Simulation summary

## ordered Pb4MgTe2.5S0.5Se2 in #38
r²SCAN results
directionally averaged hole effective mass (harmonic mean): 0.194 m_e

## IrCo in #141, neutral Ir vacancy (V_Ir), 36 atoms per supercell
GGA-PBEsol results
density of states within about 0.4 eV of the Fermi energy: 1.320 states/eV per atom
electron spin polarization in an energy window around E_F: -15.25 %
maximum spin magnetic moment on a single atom: 1.144 μB